Computed values

Formula; Symmetry; Case; Functional; Result
Cs₂SeF₆; Fm-3m, No. 225; temperature: 300; self-consistent phonons (a learned potential corrected by PBEsol, on DFT's structure as the potential relaxed it when warm); "lowest static frequency in the superlattice at 300 K by SCPH in a potential corrected to PBEsol 19 cm⁻¹; static frequency of the softest mode that doubles the cell at 300 K by SCPH in a potential corrected to PBEsol 23 cm⁻¹; static frequency of the lowest optical mode at Γ at 300 K by SCPH in a potential corrected to PBEsol 45 cm⁻¹; anharmonicity σ at 300 K by SCPH as relaxed by a learned potential corrected to PBEsol 0.35; volume at 300 K by SCPH in a potential corrected to PBEsol 22.17 Å³ per atom; vibrational free energy at 300 K by SCPH in a potential corrected to PBEsol -35.5 meV per atom"
In₂HgPt₃; P6/mmm, No. 191; -; r2SCAN+rVV10; net magnetic moment 0.00 μB/atom